Simulation summary

At the r2SCAN+rVV10 level, a freestanding sheet of lead tin telluride (PbSnTe2) (space group Amm2, no. 38) (1-layer-thick film) shows a cleavage energy Ecl of 0.43 J/m2.
At the rVV10 level, a freestanding sheet of Y2CI2 (space group P-3m1, no. 164) (1-layer-thick film) shows a cleavage energy Ecl of 0.34 J/m2.
According to HSE06+D3, a freestanding sheet of hafnium tin selenide (Hf3SnSe8) (space group P2/m, no. 10) (1-layer-thick film) has a cleavage energy Ecl of 0.23 J/m2.
According to r2SCAN+D3(BJ), a freestanding sheet of TeO3 (space group C2/m, no. 12) (1-layer-thick film) has a cleavage energy Ecl of 0.27 J/m2.
According to PET-MAD-S 1.6+D3(BJ) (machine-learned potential), a freestanding sheet of AsP5 (space group Cm, no. 8) (3L) has a cleavage energy Ecl of 0.44 J/m2.
According to r2SCAN+D3(BJ), a freestanding sheet of ZrBrCl (space group R3m, no. 160) (1-layer-thick film) has a cleavage energy Ecl of 0.30 J/m2.
According to CHGNet 0.3.0+D3(BJ) (machine-learned potential), a freestanding sheet of lithium zinc chloride (LiZnCl3) (space group Cmc2_1, no. 36) (3L) has a cleavage energy Ecl of 0.16 J/m2.
At the r2SCAN+D3(BJ) level, a freestanding sheet of Pt3VS4Se4 (space group Pm, no. 6) (1-layer-thick film) shows a cleavage energy Ecl of 0.48 J/m2.
According to rev-vdW-DF2, a sheet of Sn3PtS8 (space group R-3m) (2 layers) has a cleavage energy Ecl of 0.28 J/m2.
At the r2SCAN+D3(BJ) level, a freestanding sheet of lithium uranium bromide (Li2UBr6) (space group P-31c, no. 163) (1-layer-thick film) (remark: not the ground state; doubtful: the reference from which the result counts may be unsound) shows a cleavage energy Ecl of 0.15 J/m2.
According to PET-OMAD-S+D3(BJ) (machine-learned potential), a freestanding sheet of Nb3TeCl7 (space group P-3m1, no. 164) (2L) has a cleavage energy Ecl of 0.41 J/m2.
At the rVV10 level, a sheet of Zr3TaS8 (space group R-3m) (2 layers) shows a cleavage energy Ecl of 0.39 J/m2.
According to r2SCAN+D3(BJ), a freestanding sheet of InSbTe3 (space group Pnma, no. 62) (4L) has a cleavage energy Ecl of 0.22 J/m2.
At the r2SCAN+D3(BJ) level, a freestanding sheet of BiSrSe2F (space group P4/nmm, no. 129) (2L) shows a cleavage energy Ecl of 0.58 J/m2.
According to r2SCAN+rVV10, a freestanding sheet of 2H-SnS2 (5L) has a cleavage energy Ecl of 0.28 J/m2.
At the r2SCAN+D3(BJ) level, a freestanding sheet of hafnium tin platinum selenide (HfSnPtSe6) (space group Cm, no. 8) (2L) shows a cleavage energy Ecl of 0.37 J/m2.
According to r2SCAN+D3(BJ), a freestanding sheet of RhPoAt (space group C2/m, no. 12) (3L) has a cleavage energy Ecl of 0.39 J/m2.
According to r2SCAN+D3(BJ), a freestanding sheet of Sn3HfS5Se3 (space group Pm, no. 6) (2L) has a cleavage energy Ecl of 0.31 J/m2.
According to r2SCAN+D3(BJ), a freestanding sheet of niobium vanadium telluride (NbV3Te8) (space group R-3m, no. 166) (2L) has a cleavage energy Ecl of 0.31 J/m2.
According to r2SCAN+rVV10, a freestanding sheet of Pt2SSe3 (space group Pm, no. 6) (2L) has a cleavage energy Ecl of 0.39 J/m2.
At the r2SCAN+D3(BJ) level, a freestanding sheet of WTaS3Se (space group Cm, no. 8) (3L) shows a cleavage energy Ecl of 0.50 J/m2.
According to rVV10, a freestanding sheet of zirconium titanium tin sulfide (ZrTiSnS6) (space group R3, no. 146) (2L) (remark: doubtful: the cells may differ in a second way, such as a distortion that only some of them made, so their differences needn't come from the stated change) has a cleavage energy Ecl of 0.38 J/m2.
At the r2SCAN+rVV10 level, a freestanding sheet of lead oxide (PbO) (space group P6_3mc, no. 186) (1-layer-thick film) shows a cleavage energy Ecl of 0.30 J/m2.
According to rev-vdW-DF2, a freestanding sheet of GeTe (space group P2_12_12_1, no. 19) (1-layer-thick film) has a cleavage energy Ecl of 0.34 J/m2.
At the LDA level, a freestanding sheet of niobium selenide (Nb3Se2) (space group I4/mmm, no. 139) (3L) (remark: doubtful) shows a cleavage energy Ecl of 0.21 J/m2.
At the PET-OMat-S+D3(BJ) (machine-learned potential) level, a sheet of GeAs2 (space group Pbam) (1 layer) shows a cleavage energy Ecl of 0.44 J/m2.
According to r2SCAN+D4+SOC, a sheet of InTe (space group R-3m) (3 layers) has a cleavage energy Ecl of 0.20 J/m2.
At the r2SCAN+D3(BJ) level, a freestanding sheet of titanium vanadium telluride (Ti3VTe8) (space group R-3m, no. 166) (1-layer-thick film) shows a cleavage energy Ecl of 0.39 J/m2.
At the r2SCAN+rVV10 level, a sheet of HfVSnS6 (space group Cm) (1 layer) shows a cleavage energy Ecl of 0.30 J/m2.
At the r2SCAN+D3(BJ) level, a freestanding sheet of tungsten molybdenum rhenium sulfide (WMo2ReS8) (space group Cm, no. 8) (2L) shows a cleavage energy Ecl of 0.47 J/m2.
At the HSE06+D3 level, a sheet of H3CdSI3 (space group P1) (2 layers) shows a cleavage energy Ecl of 0.12 J/m2.
At the HSE06+D3 level, a freestanding sheet of Bi3Sb3S2Te7 (space group P1, no. 1) (2L) shows a cleavage energy Ecl of 0.24 J/m2.